| Compound | Space group | Case | Method | Remark | Substitution energy [eV] |
|---|---|---|---|---|---|
| L12-ordered CuAu₃ | - | point defect Rh_Au, 1 out of 24 | r²SCAN+SOC | doubtful | 0.05 |
| Pt₃VS₄Se₄ | - | point defect Fe_Pt (next to 3 S and 3 Se) in a sheet, 1 out of 9 | GGA-PBEsol | doubtful: the cell isn't fully relaxed | 0.25 |
| NbScMg₂O₆ | R3 | point defect S_O (site 1 of 2), 1 out of 24 | SevenNet-l3i5 (machine-learned potential) | - | 4.12 |
| WSnS4 | - | Al substituting for Sn in a sheet, 1 in 6 | PET-OMat-S (machine-learned potential) | - | -1.66 |
| BSeS | P1̄ | point defect As_Se, 1 out of 12 | r²SCAN+D3(BJ)-ATM | doubtful: it includes the strain energy of another functional's geometry | 1.03 |
| ScNiZn4 | Pmma | La substituting for Sc, 1 in 4 | r²SCAN | - | 0.24 |
| GaIn₇As₈ | I4̄m2 | point defect Zn_In (site 3 of 3), 1 out of 14 | r²SCAN | doubtful: it includes the strain energy of another functional's geometry | 0.64 |
| orthorhombic GeS | Pnma | Sb substituting for Ge, 1 in 16 | DFT-LDA | doubtful: it includes the strain energy of another functional's geometry | 0.61 |
| TaHfCN | P3m1 | point defect Si_C, 1 out of 9 | r²SCAN | - | 4.58 |
| Pb₃O₄ | P4₂/mbc | point defect P_O (site 2 of 2), 1 out of 16 | mBEEF | doubtful: it includes the strain energy of another functional's geometry | 4.27 |
| WCaO₄ | C2/c | point defect Mg_Ca, 1 out of 4 | HSE | - | 2.31 |
| Ag3AuSe2 | I4132 | Hg substituting for Au, 1 in 4 | mBEEF | doubtful: it includes the strain energy of another functional's geometry | 0.92 |